lithium hexafluorotantalate (Fm-3m, cubic) / PBEsol / ΔE$_f$ -3.25 eV/atom
rock-salt tin antimonide (Fm-3m, cubic) / PBEsol, fully quasi-harmonic / fully quasi-harmonic average linear thermal expansivity at 300 K using the PBEsol functional 18.8 ppm/K [experimental value: SnSb (phase not stated): linear thermal expansion coefficient = 15.8 10⁻⁶/K (298 K)]
Ca2BiI (R-3m) / r2SCAN+rVV10 / static dielectric constant ε$_0$ 13.2
CaCeHg$_2$ intermetallic (Fm-3m, cubic) / r²SCAN / volume 27.4 Å3/atom
K2TiF6 (P-3m1) / r²SCAN / optical dielectric constant 2.28
calcium bismuth bromide (Ca$_2$BiBr) (R-3m, rhombohedral) / HSE06 / calculated minimum direct band gap 1.08 eV
potassium copper tantalum selenide (K$_2$CuTaSe$_4$) (Fddd, orthorhombic) / r2SCAN+rVV10 / density 4.66 g cm⁻³ / formation energy with respect to competing phases -9 meV per atom / E$_{coh}$ 4.23 eV/atom
elpasolite Cs2KAlF6 (Fm-3m) / r²SCAN / optical dielectric constant 2.18 / lowest zone-center optical phonon frequency 73 1/cm / highest Γ-point phonon frequency including LO–TO splitting 615 1/cm
cubic cesium lead tribromide / r2SCAN+rVV10 / electron band mass 0.27 mₑ
cesium silver aluminum fluoride (Cs$_2$AgAlF$_6$) (Fm-3m, cubic) / HSE06 / calculated E$_g$ 5.70 eV
sodium lithium sulfide (NaLiS) (P4/nmm, tetragonal) / PBEsol / volume 17.2 Å3/atom
cerium cobalt silicide (CeCoSi$_2$) (Cmcm, orthorhombic) / PBEsol, at 300 K with vibrations / mean atomic volume at T = 300 K from the PBEsol functional with lattice vibrations 16.40 Å3/atom